DFT results

Formula; System; Functional; Remark; Base-10 log of the elementary-step rate constant, in s⁻¹, from the adsorbed initial state at 100 °C; Base-10 log of the elementary-step rate constant, in s⁻¹, from the adsorbed initial state at 200 °C; Base-10 log of the elementary-step rate constant, in s⁻¹, from the adsorbed initial state at 300 °C; Base-10 log of the elementary-step rate constant, in s⁻¹, from the adsorbed initial state at 400 °C
hydroxylated α-cristobalite SiO₂(101) (single silanols, 4.9 OH/nm²); reaction O-H* + InEt3 → O-InEt2* + C2H6 (first ligand exchange), slab area 1.63 nm² per cell; transition-state theory on r²SCAN+rVV10; this method missed its lab check on barriers; 6.9; 8.1; 8.8; 9.4